When an As-on-C substitution (As_C) (site 2 of 3) in Ge₅C₃ [Cm] (doped with 11.1% arsenic) is calculated with DFT (r2SCAN), the density of states N(E) averaged over approximately E_F ± 0.4 eV is 0.153 states/eV per atom.
We ran DFT (LDA) on the (001) surface of TiAl2 [I41/amd] (12.1 Å film) and found that its N(E_F) is 0.383 states/eV per atom.
When a Ge-on-Si substitution (Ge_Si) (7-fold site) in NiTiSi₄ [R3̄m] (sublattice concentration 1/16) is calculated with DFT-PBEsol, the substitutional energy is 0.29 eV.
When a slab model of the (101) surface of PtPd (parent-cubic {111} orientation, with a thickness of about 11 Å) is calculated with DFT (LDA), the E_vac − E_F is 5.84 eV.
When Ca₆SiCO₂ [Fm3̄m] is calculated with MACE-MPA-0 (machine-learned potential), the K_0 is 62 GPa.
When a neutral Se vacancy (next to 1 Pt and 2 Sn) in a sheet of SnPtSe4 (under -2% of biaxial strain in its plane, 36-atom cell, from the pure elements) is calculated with DFT-PBEsol, the E_form is 1.52 eV.
When ordered GaP₀.₂As₀.₄Sb₀.₄ [Imm2] is calculated with PET-MAD-S 1.6 (machine-learned potential) (remark: without LO-TO splitting), the highest Γ-point phonon frequency is 337 1/cm.
When a (112̄0)-oriented surface of Sr₂H₃I [P3̄m1] (slab thickness = 8.5 Å) is calculated with DFT (r2SCAN), the electron affinity χ is 0.99 eV.
We ran DFT (r2SCAN) on the (110) surface of LiIrGa2 [Fm-3m] (4.3 Å film) and found that its surface energy σ is 1.05 J m-2.
When a (100)-oriented surface of NaCuO₂ (sodium cuprate(III)) [C2/m] (slab thickness = 8.6 Å) is calculated with PBE+U, the ionization potential is 5.72 eV.
When a (112̄0)-oriented surface of PbSi₅ [P3m1] (slab thickness = 8.0 Å) is calculated with DFT-PBEsol, the ionization potential is 4.86 eV.
We ran rSCAN on the neutral H interstitial (Hᵢ) in ordered Si₀.₅Ge₀.₅ [P2₁] (32-atom host supercell, Ge-rich regime) (remark: doubtful: it includes the strain energy of another functional's geometry) and found that its E_form is 1.62 eV.